Q: What does hybrid DFT (HSE06) give for Ir on Si's site in diamond cubic Si (Fd-3m) (charge 0, spin 1/2, about C3v symmetry, nucleus: Si with 4 Si at 2.35 to 2.36 Å, 7.62 Å from the atom with the most spin, mean of 3 alike) (remark: rough, as it's sensitive to the k-mesh; the isotropic part lacks core polarization)?
A: The principal ²⁹Si hyperfine value (smallest in size) is -3.93 MHz, the principal ²⁹Si hyperfine value (middle in size) is -3.99 MHz and the principal ²⁹Si hyperfine value (largest in size) is -7.21 MHz.

Q: What does hybrid DFT (HSE06) give for F incorporated on the C sublattice adjacent to interstitial O in 4H-silicon carbide (4H polytype, charge 0, spin 1/2, on the quasi-cubic site of C, about Cs symmetry, nucleus: Si with 4 C at 1.89 to 1.91 Å, 3.15 Å from the atom with the most spin) (remark: probably depends on the cell's size; the isotropic part lacks core polarization)?
A: The principal ²⁹Si hyperfine value (smallest in size) is -105 MHz, the principal ²⁹Si hyperfine value (middle in size) is -105 MHz and the principal ²⁹Si hyperfine value (largest in size) is -107 MHz.

Task: estimate the hybrid DFT (HSE06) result for Mg on Si's site in beta-Si3N4 (P63/m) (charge 0, spin 1, about Cs symmetry, nucleus: Si with 4 N at 1.72 to 1.74 Å, 1.74 Å from the atom with the most spin) (remark: the isotropic part lacks core polarization).
Answer: principal ²⁹Si hyperfine value (smallest in size) 13.9 MHz, principal ²⁹Si hyperfine value (middle in size) 14.3 MHz and principal ²⁹Si hyperfine value (largest in size) 14.6 MHz

Q: What does hybrid DFT (HSE06) give for a vacant O site in sinoite (disilicon dinitride oxide) (charge -1, spin 1/2, about C1 symmetry, nucleus: Si with 1 O at 1.64 Å and 3 N at 1.72 to 1.74 Å, 3.18 Å from the atom with the most spin) (remark: the isotropic part lacks core polarization)?
A: The principal ²⁹Si hyperfine value (smallest in size) is -58.3 MHz, the principal ²⁹Si hyperfine value (middle in size) is -58.4 MHz and the principal ²⁹Si hyperfine value (largest in size) is -64.9 MHz.

Task: estimate the hybrid DFT (HSE06) result for a vacancy of Si next to interstitial Li in α-quartz SiO2 (P3221) (charge -2, spin 1/2, about C1 symmetry, nucleus: Si with 4 O at 1.61 to 1.62 Å, 4.21 Å from the atom with the most spin) (remark: HSE06, which gave the structure, may spread the hole too far; the isotropic part lacks core polarization).
Answer: principal ²⁹Si hyperfine value (smallest in size) -2.54 MHz, principal ²⁹Si hyperfine value (middle in size) -2.58 MHz and principal ²⁹Si hyperfine value (largest in size) -4.03 MHz

Q: What does hybrid DFT (HSE06) give for C on Si's site next to a vacancy of Si in zinc-blende SiGe (F-43m) (an ordered alloy, charge +1, spin 1/2, about Cs symmetry, nucleus: Si with 4 Ge at 2.39 to 2.47 Å, 2.47 Å from the atom with the most spin, mean of 2 alike) (remark: sensitive to the k-mesh; the isotropic part lacks core polarization)?
A: The principal ²⁹Si hyperfine value (smallest in size) is -9.39 MHz, the principal ²⁹Si hyperfine value (middle in size) is -11.2 MHz and the principal ²⁹Si hyperfine value (largest in size) is -22.0 MHz.